Simulation summary

Crystal & Symmetry & Theory & Largest principal plasma frequency [eV] & Plasma frequency anisotropy ω$_p$,max/ω$_p$,mid \\
\hline
Ni2TaTe3 & P21/m & r²SCAN+rVV10 & 3.02 & 2.4 \\
Ta$_3$Te$_4$ & #176 & r²SCAN+rVV10 & 3.20 & 5.1 \\
I$_{3}$IrY$_{3}$ & P6$_{3}$/mcm & r²SCAN+rVV10 & 2.12 & 2.3 \\
Y$_2$AgHg$_3$ & #25 & r²SCAN+rVV10 & 5.75 & 1.5 \\
Cs$_2$Mo$_3$S$_3$ & #187 & r²SCAN+rVV10 & 3.77 & 5.5 \\
Rb$_2$PdPb$_6$ & #189 & r²SCAN+rVV10 & 4.73 & 3.3 \\
Nb$_3$AsSe$_3$ & #176 & r²SCAN+rVV10 & 2.45 & 1.7 \\
Ba2Ge3Te & Cmcm & r²SCAN+rVV10 & 6.89 & 3.5 \\